monoclinic WO2 | r2SCAN | spin moment per W atom 0.00 μ_B
gamma-tungsten oxide (W18O49) | BEEF-vdW | spin moment per W atom 0.00 μ_B